Simulation summary

With HSE06 on r²SCAN geometries, we obtain for a Zn atom (neighbours O at 1.93, 1.93, 2.04 and 2.05 Å; H at 1.74 Å; nearest metal In at 2.90 Å; 1.74 Å from the defect) at interstitial H (charge 0; as H on metal; nearest metals Zn at 1.7 Å, In at 2.4 Å, Ga at 2.5 Å, Ga at 2.6 Å and In at 3.0 Å) in amorphous InGaZnO4 (cooled at 3 K/ps) (remark: a learned potential made the glass; this form is never the stable one in HSE06) a spin-up minus spin-down s-electron count in the atomic PAW sphere of -0.013 electrons, a spin-up minus spin-down p occupancy of the atom's PAW sphere of 0.004 electrons and a d-projected spin population within the atomic PAW sphere of 0.065 electrons.